First-principles data

parallel-stacked AlS bilayer (GaSe structure) along the AbbA BccB → AbbA CaaC sliding path, stacking sequence read from the bottom up, capital letters denote anions
functional: r2SCAN+rVV10
remark: not checked against measurements
C11 component of the monolayer's 2D stiffness tensor: 95.1 N/m
C12 component of the monolayer's 2D stiffness tensor: 24.0 N/m

two MoSSe layers sliding from AbA BcB to AbA CaC stacking, the top one Se-Mo-S and the bottom one S-Mo-Se from below, -4% in-plane biaxial strain, sites labeled bottom to top, uppercase for anions and lowercase for cations
functional: LDA
remark: not checked against measurements
C11 component of the monolayer's 2D stiffness tensor: 183.1 N/m
C12 component of the monolayer's 2D stiffness tensor: 36.2 N/m

bilayer of WSiGeN4 (N-Si-N-W-N-Ge-N from the bottom) on WSiGeN4 (N-Ge-N-W-N-Si-N from the bottom) sliding from AbBcBbA BcCaCcB to AbBcBbA CaAbAaC stacking, stacking sequence read from the bottom up, capital letters denote anions
functional: LDA
remark: not checked against measurements
C11 component of the monolayer's 2D stiffness tensor: 531.0 N/m
C12 component of the monolayer's 2D stiffness tensor: 160.5 N/m